DFT results

Q: What does rev-vdW-DF2//r²SCAN+rVV10 give for the ligand transfer F* + Ga(NMe2)3 → NMe2* + GaF(NMe2)2, which hands NMe2 to a top Zn atom (originally bonded to 4 F and 1 O) on fluorinated wurtzite ZnO(10-10) with 11.9 F/nm² (1.34 nm² surface cell) (remark: not checked against measurements; its electronic state is in doubt; the surface is metastable, as it has a lower form)?
A: The relative energy of the most stable bound configuration found, referenced to the separated reactants is -2.33 eV and the ΔE from the most strongly bound state found to the isolated products is 1.55 eV.

Task: estimate the DFT (r2SCAN) result for grain boundary diffusion of Bi along the Σ5 (210)[001] symmetric tilt grain boundary in fcc Ir (remark: this method missed its lab check).
Answer: activation energy for diffusion along [001] (including any defect formation energy) 3.09 eV, activation energy for diffusion along [1-20] (including any defect formation energy) 3.48 eV, activation energy in the easiest direction minus the bulk value -0.40 eV and lowest grain-boundary diffusion activation energy relative to bulk, including the segregation energy -2.80 eV

Task: estimate the r²SCAN with a full core hole result for an O atom (neighbours Ga at 1.92 Å (which has 4 O), Ga at 1.97 Å (4 O), In at 2.18 Å (5 O); 2.51 Å from the defect) at an O vacancy (charge +2; the missing O was bonded to 1 In and 2 Ga; nearest metals Ga at 2.3 Å, In at 2.3 Å, Ga at 2.8 Å, Ga at 3.2 Å and Ga at 3.2 Å) in amorphous multicomponent oxide with In, Ga and Zn cations in a mole ratio of 1:3:2 (broadened by 1 eV, energy scale aligned to the experimental peak of ZnO) (remark: not checked against measurements; a learned potential made the glass).
Answer: X-ray absorption cross-section σ at O K-edge peak 1 of 5 1.17 Mb, O K-edge XAS peak cross-section (peak 2 of 5) 0.72 Mb, σ_peak (O K-edge XAS, peak 3 of 5) 0.69 Mb, absolute height of the 4th of 5 oxygen K-edge XAS peaks 0.64 Mb and absolute height of the 5th of 5 oxygen K-edge XAS peaks 0.57 Mb

Task: estimate the HSE06 on r²SCAN geometries result for an O atom (neighbours Ga at 1.86 Å (which has 5 O), Ga at 1.87 Å (5 O), Zn at 1.93 Å (4 O); 3.87 Å from the defect) at an O vacancy holding one H (charge +1; as H on metal; the missing O was bonded to 3 Ga; nearest metals Ga at 1.6 Å, Ga at 2.2 Å, Ga at 2.7 Å, Zn at 3.2 Å and Ga at 3.5 Å) in amorphous ternary oxide containing gallium and zinc in a mole ratio of 2 to 1 (remark: such values missed their lab check; a learned potential made the glass).
Answer: ¹⁷O QCC (C_Q) 4.88 MHz and quadrupole asymmetry parameter η 0.40

Task: estimate the r²SCAN+rVV10 result for a single ruthenium atom supported on bare m-HfO2(-111).
Answer: d_min(adatom–O) at the saddle point of the lowest-energy hopping path 1.91 Å, saddle-point height over the outermost atom of the clean surface, lowest-energy hopping path 1.03 Å, atoms-in-molecules (AIM) charge at the saddle point of the minimum-barrier hop 0.06 e and size of the adatom's Hirshfeld spin moment at the activated state of the easiest hop 1.90 Bohr magnetons

Q: What does r²SCAN+rVV10//rev-vdW-DF2 give for CH2CHCCH adsorbed on Al-terminated NiAl(100) (remark: the same calculation in rev-vdW-DF2 missed its lab check)?
A: The Ead (negative = bound) is -4.08 eV and the reaction energy of formation from gaseous CH4 and gaseous H2 is 3.55 eV.

Task: estimate the HISS result for interstitial H near the interface of non-crystalline SiO2 on β-Ga2O3(-201) (5.2 Å into the β-Ga2O3 from interface 1, bonded to 1 O at charge +1, bonded to 1 Ga at charge -1) (remark: one site in one model; one charge is only metastable; the H stays a proton, with its electrons on the stack's own atoms; its depth differs with its charge; the same calculation in HSE06 missed its lab check).
Answer: (+1/0) charge transition level above the VBM of β-Ga2O3 5.89 eV

Q: What does RPBE on r²SCAN geometries give for Mg migration by the vacancy mechanism in ZrN in Fm-3m (on Zr's site, paired with a vacancy of Zr) (remark: not checked against measurements)?
A: The solute–vacancy binding energy (positive = attractive) is 0.04 eV.

Task: estimate the rev-vdW-DF2 result for Pt_4 on a bare (110)-oriented rutile TiO2 substrate (most stable cluster geometry obtained, surface reaction not included) (remark: the same calculation in r2SCAN+rVV10 missed its lab check; the program warned about an electronic state; depends on the slab's thickness).
Answer: Eb/n relative to isolated gas-phase atoms (positive = bound) 4.00 eV

Q: What does DFT (r2SCAN) give for an O atom (bonded to 3 Ga; 3.67 Å from the defect) at interstitial H (charge -1; as a hydroxyl; nearest metals Ga at 2.5 Å, Ga at 2.5 Å, Ga at 2.5 Å, Zn at 2.6 Å and Ga at 3.2 Å) in amorphous Ga-Zn oxide (Ga:Zn = 5:1) (remark: such values missed their lab check; a learned potential made the glass; metals trap two of the electrons)?
A: The ¹⁷O QCC (C_Q) is 4.75 MHz and the quadrupole asymmetry parameter η is 0.55.

Q: What does DFT (r2SCAN) give for C on O's site next to interstitial H in alpha-Al2O3 in R-3c (net spin 1 μB at charge 0 and 0 μB at charge -1) (remark: such energies were too low in their lab check)?
A: The photon energy of vertical emission on electron capture at charge 0, if radiative is 2.61 eV, the vertical optical transition energy for electron ionization at q = -1 is 5.63 eV, the vertical luminescence energy for valence-band hole capture, initial defect charge -1 is 1.52 eV and the optical ionization energy (vertical) for hole detrapping from charge 0 is 4.54 eV.

Q: What does harmonic transition-state theory on r²SCAN+rVV10//rev-vdW-DF2 give for the reaction CH4* → CH3* + H* on Mo(321) precovered with 7.2 CH3 per nm² (1.11 nm² cell) (remark: the same calculation in rev-vdW-DF2 missed its lab check on clean surfaces' barriers; the search may have missed a lower arrangement of the layer)?
A: The log10 of the forward rate constant in s⁻¹ at 200 °C is 1.4, the log10 of the forward rate constant in s⁻¹ at 300 °C is 2.9, the log10 of the forward rate constant in s⁻¹ at 400 °C is 4.0, the base-10 logarithm of the per-site reverse rate constant in s⁻¹ at 300 °C and unit coverages is -0.1 and the log10 of the reactive sticking coefficient at 300 °C, neglecting site blocking by the layer is -8.2.

Task: estimate the r²SCAN ΔSCF result for an Ir substitutional on Zr in monoclinic ZrO2 in P21/c (charge -3, atom: Ir with 4 O at 2.00 to 2.08 Å and 2 Zr at 2.68 to 2.78 Å, part of the defect) (remark: such values missed their lab check, which had only other elements; the frozen core may make Ir's shifts too large).
Answer: Ir 4f BE shift referenced to the iridium-on-zirconium defect with charge -1 -2.01 eV, initial-state Ir 4f binding-energy shift with respect to the Ir_Zr defect with charge -1 -1.56 eV and final-state relaxation contribution to the Ir 4f BE shift (reference: Ir on the Zr sublattice at charge -1) -0.45 eV

Task: estimate the rev-vdW-DF2 result for the band of the symmetric N-H stretch of weakly hydrogen-bonded NH2 bonded to Hf and Si (one mode per cell) at the reacting site after the step N-H* + HfBr4 → N-HfBr3* + HBr on β-Si3N4(0001) (NH2: 6.0 nm⁻², NH: 6.0 nm⁻²) (cell area 1.5 nm²) (remark: not checked against measurements; the product may have lower forms).
Answer: surface-normal component of the infrared intensity per cell 0.1 km/mol

Q: What does hybrid DFT (HSE06) give for interstitial H (charge 0; as H on metal; nearest metals Zn at 1.7 Å, In at 2.2 Å, In at 2.8 Å, In at 3.0 Å and Ga at 3.2 Å) in amorphous In-Ga-Zn oxide (In:Ga:Zn = 10:1:1) (remark: not checked against measurements; a learned potential made the glass; the structure isn't a minimum in HSE06)?
A: The energy above the mean of the adjacent charge states, positive if this form is never stable, only the hydride counted at -1 is 3.12 eV.

Task: estimate the r²SCAN+rVV10 result for 6.25 cat.% Gd + 3.12 cat.% Ti co-doped tetragonal Hf0.5Zr0.5O2 (P42/nmc) with compensating O vacancies on 1.56% of O sites (stress-free, Zr15Hf14Gd2TiO63 SQS supercell, one configuration) (remark: not checked against measurements).
Answer: mean electronic dielectric constant 4.92